First-principles data

crystal  space group  theory  result
CuSi3P4  Fmm2  r2SCAN meta-GGA  imaginary part of the interband dielectric function at 3 eV 11; imaginary part of the interband dielectric function at 5 eV 11
Hf2CrCo3  R-3m  r2SCAN meta-GGA  imaginary part of the interband dielectric function at 0.5 eV 67; imaginary part of the interband dielectric function at 0.75 eV 50; imaginary part of the interband dielectric function at 1 eV 42; imaginary part of the interband dielectric function at 1.25 eV 35; imaginary part of the interband dielectric function at 1.5 eV 33; imaginary part of the interband dielectric function at 2 eV 31
HgSb2  I41/amd  r²SCAN+rVV10  imaginary part of the interband dielectric function at 0.5 eV 99; imaginary part of the interband dielectric function at 0.75 eV 69; imaginary part of the interband dielectric function at 1 eV 70; imaginary part of the interband dielectric function at 1.25 eV 65; imaginary part of the interband dielectric function at 1.5 eV 47; imaginary part of the interband dielectric function at 2 eV 27
Ca3RhAg2  #65  r2SCAN meta-GGA  imaginary part of the interband dielectric function at 0.5 eV 68; imaginary part of the interband dielectric function at 0.75 eV 61; imaginary part of the interband dielectric function at 1 eV 39; imaginary part of the interband dielectric function at 1.25 eV 22; imaginary part of the interband dielectric function at 1.5 eV 14; imaginary part of the interband dielectric function at 2 eV 8.7
Ca2Sc2Sb2P  #139  r²SCAN+rVV10  imaginary part of the interband dielectric function at 0.5 eV 11; imaginary part of the interband dielectric function at 0.75 eV 6.1; imaginary part of the interband dielectric function at 1 eV 4.5; imaginary part of the interband dielectric function at 1.25 eV 5.3; imaginary part of the interband dielectric function at 1.5 eV 5.9; imaginary part of the interband dielectric function at 2 eV 9.4
AgAu  #141  r2SCAN meta-GGA  imaginary part of the interband dielectric function at 0.5 eV 36; imaginary part of the interband dielectric function at 0.75 eV 23; imaginary part of the interband dielectric function at 1 eV 21; imaginary part of the interband dielectric function at 1.25 eV 8.0; imaginary part of the interband dielectric function at 1.5 eV 4.2; imaginary part of the interband dielectric function at 2 eV 1.7
Pd8Ga2Bi  #12  r2SCAN meta-GGA  imaginary part of the interband dielectric function at 3 eV 11; imaginary part of the interband dielectric function at 5 eV 6.4
Sc8Si3Te4S  #166  r2SCAN meta-GGA  imaginary part of the interband dielectric function at 3 eV 9.7; imaginary part of the interband dielectric function at 5 eV 7.4
Sr2Au  #58  r2SCAN meta-GGA  imaginary part of the interband dielectric function at 0.5 eV 25; imaginary part of the interband dielectric function at 0.75 eV 25; imaginary part of the interband dielectric function at 1 eV 21; imaginary part of the interband dielectric function at 1.25 eV 22; imaginary part of the interband dielectric function at 1.5 eV 22; imaginary part of the interband dielectric function at 2 eV 9.3
HfZnIn2  #123  r2SCAN meta-GGA  imaginary part of the interband dielectric function at 0.5 eV 11; imaginary part of the interband dielectric function at 0.75 eV 15; imaginary part of the interband dielectric function at 1 eV 15; imaginary part of the interband dielectric function at 1.25 eV 13; imaginary part of the interband dielectric function at 1.5 eV 15; imaginary part of the interband dielectric function at 2 eV 30
CaIrPd  Imma  r2SCAN meta-GGA  imaginary part of the interband dielectric function at 3 eV 10; imaginary part of the interband dielectric function at 5 eV 5.3
Ni8Si2As  #71  r2SCAN meta-GGA  imaginary part of the interband dielectric function at 3 eV 9.4; imaginary part of the interband dielectric function at 5 eV 7.4
V3Al  #123  r2SCAN meta-GGA  imaginary part of the interband dielectric function at 0.5 eV 30; imaginary part of the interband dielectric function at 0.75 eV 34; imaginary part of the interband dielectric function at 1 eV 32; imaginary part of the interband dielectric function at 1.25 eV 32; imaginary part of the interband dielectric function at 1.5 eV 38; imaginary part of the interband dielectric function at 2 eV 26
V6FeRh  Cmmm  r2SCAN meta-GGA  imaginary part of the interband dielectric function at 3 eV 25; imaginary part of the interband dielectric function at 5 eV 9.7
La4IrAsS2  #10  r²SCAN+rVV10  imaginary part of the interband dielectric function at 3 eV 10; imaginary part of the interband dielectric function at 5 eV 7.9
BaMgIn  #129  r2SCAN meta-GGA  imaginary part of the interband dielectric function at 0.5 eV 17; imaginary part of the interband dielectric function at 0.75 eV 22; imaginary part of the interband dielectric function at 1 eV 13; imaginary part of the interband dielectric function at 1.25 eV 19; imaginary part of the interband dielectric function at 1.5 eV 24; imaginary part of the interband dielectric function at 2 eV 17
Ta10Al6B  #162  r2SCAN meta-GGA  imaginary part of the interband dielectric function at 0.5 eV 59; imaginary part of the interband dielectric function at 0.75 eV 44; imaginary part of the interband dielectric function at 1 eV 30; imaginary part of the interband dielectric function at 1.25 eV 26; imaginary part of the interband dielectric function at 1.5 eV 26; imaginary part of the interband dielectric function at 2 eV 26
Sc5Pd6In  #71  r2SCAN meta-GGA  imaginary part of the interband dielectric function at 3 eV 6.1; imaginary part of the interband dielectric function at 5 eV 13
Mg4Ag2Ga5  #10  r2SCAN meta-GGA  imaginary part of the interband dielectric function at 0.5 eV 151; imaginary part of the interband dielectric function at 0.75 eV 90; imaginary part of the interband dielectric function at 1 eV 70; imaginary part of the interband dielectric function at 1.25 eV 44; imaginary part of the interband dielectric function at 1.5 eV 32; imaginary part of the interband dielectric function at 2 eV 22
Hf6MnIr5  #71  r2SCAN meta-GGA  imaginary part of the interband dielectric function at 3 eV 15; imaginary part of the interband dielectric function at 5 eV 14
CaY2Te3  #164  r²SCAN+rVV10  imaginary part of the interband dielectric function at 0.5 eV 3.9; imaginary part of the interband dielectric function at 0.75 eV 2.4; imaginary part of the interband dielectric function at 1 eV 33; imaginary part of the interband dielectric function at 1.25 eV 14; imaginary part of the interband dielectric function at 1.5 eV 5.7; imaginary part of the interband dielectric function at 2 eV 2.2
Ti5Al2Sn  #139  r2SCAN meta-GGA  imaginary part of the interband dielectric function at 3 eV 13; imaginary part of the interband dielectric function at 5 eV 7.4
Sr3Ni6As4P2  #71  r2SCAN meta-GGA  imaginary part of the interband dielectric function at 0.5 eV 64; imaginary part of the interband dielectric function at 0.75 eV 40; imaginary part of the interband dielectric function at 1 eV 25; imaginary part of the interband dielectric function at 1.25 eV 17; imaginary part of the interband dielectric function at 1.5 eV 14; imaginary part of the interband dielectric function at 2 eV 10
RuIrB2  #187  r2SCAN meta-GGA  imaginary part of the interband dielectric function at 0.5 eV 7.7; imaginary part of the interband dielectric function at 0.75 eV 21; imaginary part of the interband dielectric function at 1 eV 16; imaginary part of the interband dielectric function at 1.25 eV 10; imaginary part of the interband dielectric function at 1.5 eV 10; imaginary part of the interband dielectric function at 2 eV 12